Simulation summary

When intermetallic Ru4AuAl5 (P4/mmm, No. 123) is calculated with DFT-HSE06, the calculated energy gap is 0.00 eV. We ran MACE-MPA-0 (machine-learned potential) on intermetallic Mg3Au2In4 (C2/m, No. 12) (remark: doubtful: it relaxed to a cell whose proportions differ from the given one's by over 8%) and found that its atomic volume is 23.3 Å³ per atom. When a neutral hafnium interstitial in Hf4ZrS9Se (P3m1, No. 156) (60 atoms/cell) is calculated with DFT-r2SCAN, the calculated maximum bandgap in the neighbourhood of the Fermi energy is 0.396 eV and the calculated gap between the highest occupied and lowest unoccupied levels is 0.000 eV. When In3Al2P4As (C2, No. 5) is calculated with DFT-r2SCAN, the calculated min. direct gap is 1.850 eV. When the (100) surface of MgIrZn2 (I4/mmm) (5.7 Å film) is calculated with DFT-PBEsol, the specific surface energy is 1.65 J m⁻². We ran r2SCAN-L on barium at the strontium position (5-fold site) in Sr5O4 (strontium oxide) (I4/m, No. 87) (site fraction 1/20) (remark: doubtful: it includes the strain energy of another functional's geometry) and found that its energy of substitution is 0.47 eV. When a (11-20)-oriented Pb3SnS3Se surface (R3m, No. 160) (6.3 Å thick film) is calculated with HISS+SOC (remark: doubtful: it includes the strain energy of another functional's geometry), the specific surface energy is 0.35 J m⁻². We ran DFT-PBEsol on CaCu4Zn2 (I4/mmm) and found that its atomic volume is 14.4 Å³ per atom. We ran DFT-PBEsol on a neutral vacant tellurium site (site 1 of 2) in Cd5Zn3S6Te2 (R3m, No. 160) (48 atoms/cell) and found that its calculated gap between the highest occupied and lowest unoccupied levels is 0.000 eV. We ran r2SCAN+SOC on monoclinic TaTe2 (C2/m, No. 12) and found that its average DOS within approximately ±0.4 eV of the Fermi level is 0.372 states/eV per atom. When a neutral vacant indium site in intermetallic HfMn4In (F-43m, No. 216) (24-site supercell, all Δμ = 0 relative to the elemental phases) is calculated with DFT-PBEsol, the ΔE_f is 3.06 eV. When NiPt3Ag2Cu2Al8 (Fmm2, No. 42) is calculated with DFT-PBEsol, the atomic volume is 14.4 Å³ per atom. We ran HSE12s on La4Sb3O4 (C2, No. 5) and found that its average DOS within approximately ±0.4 eV of the Fermi level is 0.138 states/eV per atom. When a (11-20)-oriented B5P2AsSb2 surface (R3m, No. 160) (6.9 Å thick film) is calculated with BLYP+D3(BJ), the VBM depth below vacuum is 4.79 eV. When BaSrCaTaO6 (Cm) is calculated with OFR2, the average DOS within approximately ±0.4 eV of the Fermi level is 0.902 states/eV per atom. When Hf2GaN (hafnium gallium nitride) (R-3m, No. 166) is calculated with DFT-r2SCAN, the lattice constant a is 3.196 angstrom, the cell length c is 20.74 angstrom, the density ρ is 11.97 g/cm3, the ⟨d_NN⟩ is 2.393 angstrom and the mean Ga–neighbor distance (12 nearest neighbors) is 3.032 angstrom. We ran DFT-HSE06 on the (0001) surface of Hf2CuZn6 (P-3m1) (11.1 Å film) and found that its calculated energy gap is 0.00 eV. We ran DFT-r2SCAN on a neutral Sn vacancy (next to 2 Sn) in Sr3AuSn3 (P-1) (28-atom cell) and found that its largest atomic shift in the host crystal is 0.152 angstrom. We ran DFT-HSE06 on a neutral N vacancy in Al3BN2P2 (P-4m2) (64-atom cell, from the pure elements) (remark: doubtful: it includes the strain energy of another functional's geometry) and found that its ΔE_f is 5.23 eV. When a (111)-oriented antifluorite Mg2C surface (9.4 Å thick film) is calculated with LDA (VWN) (remark: doubtful: it includes the strain energy of another functional's geometry), the specific surface energy is 1.07 J m⁻². We ran DFT-r2SCAN on a neutral Pd vacancy (4-fold site) in Pd3CuO6 (Cmmm) (30-atom cell, from the pure elements) and found that its ΔE_f is 3.97 eV. We ran r2SCAN+rVV10 on niobium at the tantalum position in ZrTaS2Te2 (P3m1, No. 156) (site fraction 1/4) and found that its average DOS within approximately ±0.4 eV of the Fermi level is 0.463 states/eV per atom. When bromine at the oxygen position (site 1 of 4) in TaVO5 (tantalum vanadium oxide) (Pnma, No. 62) (site fraction 1/20) is calculated with B3PW91 (remark: doubtful), the calculated maximum bandgap in the neighbourhood of the Fermi energy is 1.748 eV. When the (001) surface of Ru5Pt4 (I4/mmm) (7.6 Å film) is calculated with SevenNet-l3i5 (machine-learned potential), the specific surface energy is 2.21 J m⁻².